Calculated properties

In the lab, AgVO3 (orthorhombic) shows a density of 5.2 g/cm³. Within DFT-r2SCAN, AgVO$_{3}$ (Pnma) is found to have a density of 4.76 g/cm³ and a cohesive energy of 5.02 eV/atom.

Within DFT-r2SCAN, NaGdGe$_{38}$Se$_{8}$S$_{32}$ (P1) is found to have a density of 4.04 g/cm³, an energy above competing phases of 96 meV/atom and a cohesive energy of 3.62 eV/atom.

Within DFT-r2SCAN, Ba3Pt4Au11 (P-62m) is found to have a density of 14.51 g/cm³, an energy above competing phases of 18 meV/atom, a cohesive energy of 4.18 eV/atom and a states at Fermi level of 0.22 per eV per atom.

Within DFT-r2SCAN, YCu$_{3}$Al$_{4}$O$_{12}$ (Im$\bar{3}$) is found to have a density of 5.36 g/cm³, an energy above competing phases of 2 meV/atom and a cohesive energy of 5.61 eV/atom.

Within DFT-r2SCAN, ScTa$_{3}$N$_{6}$ (Ia$\bar{3}$) is found to have a density of 9.52 g/cm³, an energy above competing phases of -1 meV/atom and a cohesive energy of 7.12 eV/atom.

Within r2SCAN+U, Y11W12SbO48 (Cm) is found to have a density of 7.25 g/cm³ and an energy above competing phases of 89 meV/atom.

NbSb3(N3)12 (P1) (no spin) was studied in r2SCAN+rVV10, where its density equals 3.01 g/cm³ and its cohesive energy equals 4.17 eV/atom.

RbDyTe$_{2}$ (R$\bar{3}$m) was studied in r2SCAN+rVV10, where its density equals 5.71 g/cm³ and its energy above competing phases equals -154 meV/atom.